the gas-phase ligand exchange Rh(EtCp)(cod) + AlH3 → RhH(cod) + AlH2(EtCp) (cod: 1,5-cyclooctadiene) was studied in ωB97X-D3(BJ), where its bond length r(Rh–C) (reactant 1, reacting bond) equals 2.21 Å, its Mayer bond order in reactant 1 of the Rh–C bond involved in the reaction equals 1.80, its q(Rh) (Hirshfeld, reactant 1) equals 0.35 e, its R_Al–H (reacting bond in reactant 2) equals 1.59 Å, its Mayer's bond order for the reacting aluminum-hydrogen bond in the second-listed reactant equals 0.95 and its aluminum partial charge in reactant 2 (Hirshfeld scheme) equals 0.49 e.